First-principles data

tetragonal MgCa2BaO (P4/mmm); WC; density of states within about 0.2 eV of the Fermi level 0.512 states/eV per atom; shear modulus (Hill average) 23.17 GPa; Young's modulus (Hill average) 58.25 GPa; elastic constant C11 63.60 GPa; elastic constant C12 43.07 GPa; elastic constant C13 19.38 GPa
tetragonal Sc4CS3 (I4/mmm); N12; density of states within about 0.2 eV of the Fermi level 0.357 states/eV per atom
TaTi2Mo5 (I4/mmm); r2SCAN+SOC; density of states within about 0.2 eV of the Fermi level 1.068 states/eV per atom
cubic WGe (P213); LDA; density of states within about 0.2 eV of the Fermi level 0.606 states/eV per atom
orthorhombic Zn4YBa (Immm), lattice parameters set to CaYZn4 values; HISS; density of states within about 0.2 eV of the Fermi level 0.550 states/eV per atom
B2 InPd, under biaxial strain of +1% in the (111) plane; TM; density of states within about 0.2 eV of the Fermi level 0.329 states/eV per atom; mean Fermi velocity 10.47 10⁵ m/s; energy relative to the unstrained cell 2.145 meV/atom; mean in-plane stress, positive in tension 2.212 GPa
orthorhombic PbMn4Sr2Ge3 (Amm2); GGA-PBEsol; density of states within about 0.2 eV of the Fermi level 0.498 states/eV per atom; spin polarisation near the Fermi level -5.70 %; shear modulus (Hill average) 42.62 GPa; Young's modulus (Hill average) 106.9 GPa; largest spin moment on one atom 2.185 μB; Poisson's ratio (Hill average) 0.254
rhombohedral NiHfSi4 (R-3m), lattice parameters set to TiNiSi4 values; HSE (remark: doubtful: the average over energy may be far from the value at the Fermi level itself, and can even change the other way); density of states within about 0.2 eV of the Fermi level 0.215 states/eV per atom
orthorhombic RhAl2 (Pmmm), lattice parameters set to Al2Cu values; HSE12s (remark: doubtful: it relaxed to a cell whose proportions differ from the given one's by over 8%); density of states within about 0.2 eV of the Fermi level 0.252 states/eV per atom
orthorhombic InBiSb2Se6 (Imm2); rVV10 (remark: doubtful); density of states within about 0.2 eV of the Fermi level 0.434 states/eV per atom
hexagonal SnLaMg (P63/mmc); GGA-PBEsol; density of states within about 0.2 eV of the Fermi level 0.608 states/eV per atom; shear modulus (Hill average) 38.24 GPa; Young's modulus (Hill average) 93.26 GPa; elastic constant C11 115.8 GPa; elastic constant C12 29.17 GPa; elastic constant C13 39.55 GPa
monoclinic WP2 (C2/m), shear strain of +5.4% between the [100] and [010] directions; GGA-PBEsol; density of states within about 0.2 eV of the Fermi level 0.271 states/eV per atom; Drude plasma energy (mean over directions) 2.772 eV; resistivity times mean free path, ρλ (mean over directions) 28.42 10⁻¹⁶ Ω m²; energy relative to the unstrained cell 15.71 meV/atom; shear stress 6.471 GPa
B2 RuAl (Pm-3m); r²SCAN; density of states within about 0.2 eV of the Fermi level 0.750 states/eV per atom; mean Fermi velocity 5.863 10⁵ m/s
tetragonal SnNi8 (I4/mmm), under biaxial strain of +1.5% in the (001) plane; r²SCAN; density of states within about 0.2 eV of the Fermi level 1.107 states/eV per atom; spin polarisation near the Fermi level -65.77 %; largest spin moment on one atom 0.650 μB; energy relative to the unstrained cell 3.770 meV/atom; mean in-plane stress, positive in tension 3.321 GPa
tetragonal NiRhSc2 (P4/mmm); r²SCAN; density of states within about 0.2 eV of the Fermi level 0.487 states/eV per atom; mean Fermi velocity 5.150 10⁵ m/s
hexagonal NbTi5 (P-62m); r2SCAN+rVV10; density of states within about 0.2 eV of the Fermi level 1.353 states/eV per atom